K2Li4BiSb (space group Pmm2), -2.25% uniaxial strain along [001] | HSE06 | volume 28.0 Å³/atom